BaNiCu2 in R3m, +2% biaxial strain in the (0001) plane, other dimensions held; HSE06 hybrid DFT; D(E) averaged from about 0.2 eV below to about 0.2 eV above E_F: 0.375 states/eV per atom; Fermi-surface average of v_F: 7.140 10⁵ m/s
Au2CaSiSe4 in I222; MS0; conduction-band effective mass: 0.29 mₑ